Simulation summary

## HfZr<sub>2</sub>TiSe<sub>8</sub> in P2/m, No. 10, 2D sheet, 1 ML
r²SCAN+D3(BJ) results
mean nearest-neighbour distance: 2.628 Å
thickness excluding van der Waals radii: 3.190 Å
cell length a: 3.729 Å
unit cell dimension b: 12.90 Å

## InSb<sub>3</sub>Se<sub>2</sub>STe<sub>3</sub>, 2D sheet
HSE06@PBE results
remark: doubtful
CBM depth below vacuum: 4.57 eV

## ZrSnS<sub>4</sub> in P2/m, No. 10
MACE-MPA-0+D3(BJ) (machine-learned potential) results
heat of formation: -1.05 eV per atom

## PtBiSb in R3, In substituting for Bi (site 1 of 2), 12.5% In
DFT-r2SCAN results
density of states within about 0.4 eV of the Fermi energy: 0.329 states/eV per atom